HISS gives N-decorated O vacancy near the interface of amorphous HfO2 on amorphous In2O3 (within non-crystalline HfO2, 1.0 Å from interface no. 1) (remark: one site in one model; shallow levels aren't counted; the defect moves or rebonds away from this site; includes a wider rearrangement of the stack; a more oxidized form may be more stable) a q(EF = E_VBM), a-In2O3 of 5 e.